DFT results

[HSE06] PtGeTe (P213, #198): computed bandgap energy = 0.5 eV
[r2SCAN] ordered CuSiAs1.5P0.5 (Pmn21, #31): shear modulus = 29 GPa, Young's modulus E = 79 GPa
[anisotropic Eliashberg theory in r2SCAN] intermetallic Hf6MoZn5 (Cmmm, #65): r2SCAN superconducting critical temperature from the anisotropic Eliashberg equations = 0.0 K
[r2SCAN] intermetallic BaCa2 (I4/mmm, #139): ΔE_f = 0.0 eV/atom
[HSE06] Ta9Ir8AuGa2Ge7 (I-4m2): computed bandgap energy = 1.6 eV
[PBEsol] BaBeGe (barium beryllium germanide) (P63/mmc, #194): increase in Raman shift of the highest-energy Raman-allowed mode under a linear compression of 1% = 21.2 cm⁻¹
[r2SCAN+rVV10 with the gap of HSE06, with independent particles] β-MnS (F-43m): film extinction coefficient at 193 nm = 0.71, real part of the film's complex refractive index at 193 nm = 1.96
[strained cells' levels (r2SCAN, without spin-orbit coupling)] alpha-RuP4 (P21/c, #14), temperature: 600, bands: hse06, carriers: holes, doping: 19: hole deformation potential = 1.7 eV
[r2SCAN] K3Na2LiAsP17 (P1, #1), temperature: 300: largest eigenvalue of κ_lat (r2SCAN, phonon BTE, T = 300 K) = 0.34 W/(m·K), lattice contribution to the thermal conductivity at room temperature (directional average, single isotope per element, r2SCAN + BTE) = 0.32 W/(m·K), proportion of heat-carrying phonon scattering due to four-phonon interactions in an r2SCAN BTE calculation at room temperature = 25.4 %, r2SCAN BTE mean free path Λ_50 at 50% thermal conductivity accumulation at room temperature = 9.9 nm, aa component of the lattice thermal conductivity tensor at room temperature (BTE with r2SCAN force constants) = 0.32 W/(m·K), r2SCAN lattice thermal conductivity κ_L in the b direction at room temperature from the phonon Boltzmann equation = 0.33 W/(m·K)
[r2SCAN] ordered Ga0.25Al0.75N (P3m1, #156): r2SCAN high-frequency relative permittivity = 4.46
[r2SCAN with the gap of HSE06, with independent particles] BaLaTi2O5N (Pmc21, #26): film extinction coefficient at 193 nm = 1.27, real part of the film's complex refractive index at 193 nm = 2.04
[PBEsol] Ca3AlO (calcium aluminum oxide) (Pm-3m, #221): bulk modulus B = 55 GPa
[r2SCAN] Ba9Sn5Br16 (P3m1): net spin moment = 0.0 μB per atom
[r2SCAN+rVV10] CsKNaAlH2F4 (110) surface (I-4m2, #119): surface energy = 0.5 J/m^2
[r2SCAN] MoRhSi (molybdenum rhodium silicide) (Pnma, #62) (remark: the magnetic order is undecided): net spin moment = 0.0 μB per atom
[r2SCAN] Bi6TeO12 (C2/m): computed bandgap energy = 2.8 eV